Calculations on the Mg6GeO8 (201) surface [Cmmm] with r2SCAN yield an E_surf of 1.25 J m-2.

With r2SCAN, we obtain for the Zr2IrAl3 (12-32) surface [R-3m] an E_surf of 2.06 J m-2.

With PBEsol, we obtain for the (001) surface of K3Sc7Zr3S15 [Cm] an E_surf of 0.34 J m-2.

Calculations on the hexagonal antiperovskite Ba3SbN (21-30) surface with r²SCAN+rVV10 (remark: perhaps lowered by a distortion) yield an E_surf of 0.67 J m-2.

With r²SCAN+rVV10, we obtain for the (001) surface of Cs4(NH2)2S [P4/mbm] (remark: perhaps lowered by a distortion) an E_surf of 0.06 J m-2.

Calculations on the MoNiPd (013) surface [Pmmn] (no spin) with r2SCAN yield an E_surf of 2.44 J m-2.

Calculations on the BaNd2Ir2H12Te (11-2) surface [C2/m] with r2SCAN (remark: perhaps lowered by a distortion) yield an E_surf of 0.49 J m-2.

With r2SCAN, we obtain for the Ni6OsZn (331) surface [Fm-3m] an E_surf of 2.47 J m-2.

Calculations on the Co2Al2Te5 (0001) surface [P6_3/mmc] with r²SCAN+rVV10 yield an E_surf of 0.13 J m-2.

Calculations on the (10-2) surface of Al2Si2O7 [P21/c] with r2SCAN yield an E_surf of 1.54 J m-2.

Calculations on the CaCu5-type lanthanum pentanickel (11-20) surface with r2SCAN yield an E_surf of 1.90 J m-2.

With r2SCAN, we obtain for the Se8S (100) surface [C2] an E_surf of 0.07 J m-2.

With r2SCAN, we obtain for the MnCoP (100) surface [Pnma] an E_surf of 1.97 J m-2.

Calculations on the HfSnO4 (010) surface [P2/c] with r2SCAN yield an E_surf of 1.47 J m-2.

Calculations on the BaLaPd4Si4 (113) surface [P4/mmm] with r2SCAN (remark: perhaps lowered by a distortion) yield an E_surf of 0.99 J m-2.

Experimentally, Ni (Fm-3m) has a mean surface energy of 1.81 J/m² (solid-vapor, at the melting point). With r2SCAN, we obtain for the (331) surface of Ni [Fm-3m] an E_surf of 2.46 J m-2.

Calculations on the (10-14) surface of TiVO3 [R-3] with r2SCAN yield an E_surf of 1.45 J m-2.

Calculations on the YMg2Au (131) surface [Cmcm] with r2SCAN yield an E_surf of 1.11 J m-2.

With r2SCAN, we obtain for the Os2FeSb (210) surface [Fm-3m] an E_surf of 1.32 J m-2.

With r2SCAN, we obtain for the TlLaMo2O8 (112) surface [I-4] an E_surf of 0.35 J m-2.

With r2SCAN, we obtain for the Gd2GaHf3N3 (20-1) surface [C2/m] an E_surf of 2.07 J m-2.

With r²SCAN+rVV10, we obtain for the Co2ZnGa4Ge (101) surface [P-1] (no spin) an E_surf of 1.28 J m-2.

With r2SCAN, we obtain for the (0001) surface of In2Zr6P3Se6 [P63/m] an E_surf of 0.10 J m-2.

Calculations on the ordered GeTe0.5S0.5 (10-11) surface [P6_3mc] with r2SCAN yield an E_surf of 0.21 J m-2.

With r2SCAN, we obtain for the MgAu2Ga (10-12) surface [P6_3/mmc] an E_surf of 0.97 J m-2.

Calculations on the MgSiTe3 (-111) surface [P-1] with r²SCAN+rVV10 yield an E_surf of 0.27 J m-2.

Calculations on the Ba31CaTi7SiN32 (011) surface [P1] with r2SCAN (remark: perhaps lowered by a distortion) yield an E_surf of 0.64 J m-2.

With r2SCAN, we obtain for the Tl8HfMo6O24 (001) surface [C2/m] an E_surf of 0.12 J m-2.

Calculations on the Ti7N8 (0001) surface [R-3m] with r2SCAN yield an E_surf of 0.77 J m-2.

Calculations on the (001) surface of MnMoN2 [Pbcm] with r2SCAN yield an E_surf of 1.78 J m-2.

With r²SCAN+rVV10, we obtain for the rock-salt lead(II) telluride (210) surface an E_surf of 0.43 J m-2.

With r2SCAN, we obtain for the PbGe12Si11O48 (20-1) surface [C2] (remark: perhaps lowered by a distortion) an E_surf of 1.05 J m-2.